First-principles data

Calculations on Zn₄SSe₃ (Amm2) (-0.5% uniaxial strain along [010]) with r2SCAN meta-GGA yield a d_max from S to its first coordination shell of 2.378 Å and an avg. transverse strain ε_T of 0.140 %.
Calculations on SrSbS₄ (P1̄) (+1.5% biaxial strain in the (001) plane) with r2SCAN meta-GGA yield a d_max from S to its first coordination shell of 2.908 Å and a strain along the (001) plane normal of -1.031 %.